First-principles data

monoclinic Hg1 I3 (C2) by r2SCAN+rVV10 → stiffness matrix element C11 26.0 GPa, stiffness matrix element C12 5.4 GPa, stiffness matrix element C13 7.2 GPa, stiffness matrix element C22 22.5 GPa, stiffness matrix element C23 8.6 GPa, stiffness matrix element C33 13.2 GPa
BiCl3 (Pnma) by r2SCAN+rVV10 → theoretical Eg^dir (with SOC) 3.03 eV